[r2SCAN] Co3Ir2 (R-3m, no. 166): interband ε2 (0.5 eV) = 91, interband ε2 (0.75 eV) = 56, interband ε2 (1 eV) = 51, interband ε2 (1.25 eV) = 45, interband ε2 (1.5 eV) = 41, interband ε2 (2 eV) = 25
[r2SCAN] MoCo2Zn (P4/mmm): interband ε2 (3 eV) = 22, interband ε2 (5 eV) = 9.5
[r2SCAN] La2Ir4SnSi3 (P-4m2): interband ε2 (0.5 eV) = 28, interband ε2 (0.75 eV) = 23, interband ε2 (1 eV) = 41, interband ε2 (1.25 eV) = 29, interband ε2 (1.5 eV) = 24, interband ε2 (2 eV) = 15
[r2SCAN] CaSc2Ga3 (P4/mmm, no. 123): interband ε2 (0.5 eV) = 33, interband ε2 (0.75 eV) = 40, interband ε2 (1 eV) = 33, interband ε2 (1.25 eV) = 36, interband ε2 (1.5 eV) = 28, interband ε2 (2 eV) = 23
[r2SCAN] TaWB3 (Cmcm, no. 63): interband ε2 (3 eV) = 12, interband ε2 (5 eV) = 10
[r2SCAN] AuAl7 (Fm-3m, no. 225): interband ε2 (3 eV) = 14, interband ε2 (5 eV) = 2.5
[r2SCAN] Y5CSe4 (I4/mmm, no. 139): interband ε2 (3 eV) = 4.0, interband ε2 (5 eV) = 6.5
[r2SCAN] LaIr2Si4 (Pnma, no. 62): interband ε2 (0.5 eV) = 36, interband ε2 (0.75 eV) = 22, interband ε2 (1 eV) = 17, interband ε2 (1.25 eV) = 15, interband ε2 (1.5 eV) = 13, interband ε2 (2 eV) = 15
[r2SCAN] Y2NiIr2 (Immm, no. 71): interband ε2 (3 eV) = 14, interband ε2 (5 eV) = 8.5
[r2SCAN+rVV10] Bi3Te2S (P-3m1): interband ε2 (3 eV) = 30, interband ε2 (5 eV) = 3.3
[r2SCAN] RhAu2Zn6 (C2/m): interband ε2 (0.5 eV) = 36, interband ε2 (0.75 eV) = 38, interband ε2 (1 eV) = 33, interband ε2 (1.25 eV) = 31, interband ε2 (1.5 eV) = 26, interband ε2 (2 eV) = 20
[r2SCAN+rVV10] Sn3SbTe2 (Immm, no. 71): interband ε2 (0.5 eV) = 39, interband ε2 (0.75 eV) = 16, interband ε2 (1 eV) = 22, interband ε2 (1.25 eV) = 57, interband ε2 (1.5 eV) = 82, interband ε2 (2 eV) = 33